{"compound": "CuAl2-type Mo2B(112)", "method": "r²SCAN+rVV10", "surface energy [J/m2]": 3.61}
{"compound": "Zr4RbN5(0001)", "space_group": "P63mc", "system": "different surface termination", "method": "r²SCAN+rVV10", "surface energy [J/m2]": 1.32}
{"compound": "TaAl3Li2O8(10-14)", "space_group": "R-3m", "system": "different surface termination", "method": "r2SCAN meta-GGA", "surface energy [J/m2]": 1.98}
{"compound": "BaNbS3", "space_group": "P63/mmc", "system": "(10-10) surface", "method": "r2SCAN meta-GGA", "surface energy [J/m2]": 0.28}
{"compound": "L10 PtV(101)", "method": "GGA-PBE", "surface energy [J/m2]": 2.18}
{"compound": "InNi2La2(010)", "space_group": "Cmmm", "system": "nonmagnetic calculation", "method": "r2SCAN meta-GGA", "surface energy [J/m2]": 1.01}
{"compound": "orthorhombic SnSrO3(010)", "space_group": "Pnma", "method": "r2SCAN meta-GGA", "surface energy [J/m2]": 1.42}
{"compound": "PtSi51(11-1)", "space_group": "P1", "method": "r2SCAN meta-GGA", "surface energy [J/m2]": 1.63}
{"compound": "Sn2Th(021)", "space_group": "Cmcm", "method": "GGA-PBE", "surface energy [J/m2]": 0.84}
{"compound": "Cu4NaS4(0001)", "space_group": "P-3m1", "method": "GGA-PBE", "surface energy [J/m2]": 0.35}
{"compound": "AlTl3F6(20-1)", "space_group": "C2/m", "method": "r²SCAN+rVV10", "surface energy [J/m2]": 0.36}
{"compound": "Lu2O2S", "space_group": "P-3m1", "system": "(0001) surface", "method": "r2SCAN meta-GGA", "surface energy [J/m2]": 1.12}